Crystal & Symmetry & Case & Method & Remark & Result \\
\hline
β-phase Si$_{3}$N$_{4}$ (0001) surface with areal densities of 6.0 NH$_{2}$/nm² and 6.0 NH/nm² & - & band of the bend of NH bonded to two Si (the higher in wavenumber of 2 such; 2 modes per cell) at the reacting site before the step N-H* + MoF6 → N-MoF5* + HF, 1.5 nm² per periodic cell & rev-vdW-DF2 & such values missed their lab check in r2SCAN+rVV10 & harmonic wavenumber (intensity-weighted mean) 1192 cm-1 \\
α-quartz silica & - & hydrogen–boron defect pair ($\mathrm{H_{i}}$–$\mathrm{B_{Si}}$), charge 0, C1 symmetry, local vibrational mode: the highest of 7, mainly a stretch of O-H & r²SCAN & - & harmonic wavenumber 3719 cm-1; harmonic wavenumber (D in place of the defect's H) 2708 cm-1; harmonic wavenumber (¹⁸O in place of ¹⁶O at an O 0.97 Å from the defect's H) 3707 cm-1 \\
m-hafnium oxide & - & strontium–silicon defect pair ($\mathrm{Sr_{Hf}}$–$\mathrm{Si_{Hf}}$), charge -2, C1 symmetry, local vibrational mode: the 3rd highest of 3 & r²SCAN & its lab check passed, but had no case like this; may lie within the host's longitudinal optical band & harmonic wavenumber 839 cm-1; harmonic wavenumber (³⁰Si in place of ²⁸Si at the defect's Si) 832 cm-1 \\
Si(100)-(2×1), with one H on each dimer atom & - & band of the antisymmetric C-H stretch of CH3 bonded to N (one mode per cell) at the reacting site after the step Si-H* + Hf(NEtMe)4 → Si-NEtMe* + HfH(NEtMe)3, 1.2 nm² cell & rev-vdW-DF2 & the product may have lower forms & harmonic wavenumber 3001 cm-1 \\
wurtzite gallium nitride & P6$_{3}$mc, no. 186 & fluorine–boron defect pair ($\mathrm{F_{N}}$–$\mathrm{B_{Ga}}$), charge +2, Cs symmetry, local vibrational mode: the 2nd highest of 9 & PBEsol at r²SCAN's lattice & - & harmonic wavenumber 926 cm-1 \\
4H-silicon carbide & - & hydrogen–oxygen defect pair ($\mathrm{H_{i}}$–$\mathrm{O_{C}}$), 4H polytype, charge +1, C1 symmetry, local vibrational mode: the 3rd highest of 4, a bend or wag of H across its bonds to Si and Si & r²SCAN & the structure may be metastable in r2SCAN; may lie within the host's longitudinal optical band & harmonic wavenumber 1011 cm-1 \\